Ba2Zn4Bi3P (C222), +3% biaxial strain in the (001) plane, other dimensions held by PBEsol => softest optical mode frequency at q = 0 (negative if unstable) 33.67 cm^-1
SrYAg2 (#123), on the lattice of SrCaAg2 by TPSS => mean Fermi velocity ⟨v_F⟩ 4.182 10⁵ m/s